[r2SCAN] NiCo₂V (R3̄m, rhombohedral) (remark: doubtful): total magnetic moment per atom = 0.29 μB/atom
[PBEsol] ZnNiCe(101̄0) surface (P6̄2m, hexagonal), 17.8 Å slab: total magnetic moment per atom = 0.08 μB/atom
[LDA] Ni₃Co(100) surface (Imm2, orthorhombic), 3.7 Å slab: total magnetic moment per atom = 1.00 μB/atom
[HSE06] HfZr2TiMo2O12 (P1): total magnetic moment per atom = 0.22 μB/atom
[PBEsol] RhRuCa₂O₆(110) surface (C2/m, monoclinic), 11.9 Å slab: total magnetic moment per atom = 0.06 μB/atom
[HSE06] Co₃Si(001) surface (Cmcm, orthorhombic), 10.9 Å slab (remark: doubtful: the cells may be in different spin or electronic states, so their differences needn't come from the stated change): total magnetic moment per atom = 1.22 μB/atom
[r2SCAN] MoVF₆ (R3̄, rhombohedral): total magnetic moment per atom = 0.62 μB/atom
[r2SCAN] PtRh₅Cr₆ (Immm, orthorhombic): total magnetic moment per atom = 1.12 μB/atom
[PBEsol] Pd₄Fe (I4/m, tetragonal): total magnetic moment per atom = 0.89 μB/atom
[PBEsol] MoBaF₆ (R3̄m, rhombohedral): total magnetic moment per atom = 0.25 μB/atom
[PBEsol] PuSrO₄(112̄0) surface (R3̄m, rhombohedral), 3.9 Å slab: total magnetic moment per atom = 0.33 μB/atom
[r2SCAN+rVV10] FeCo5Ni2 (I4/mmm): total magnetic moment per atom = 1.68 μB/atom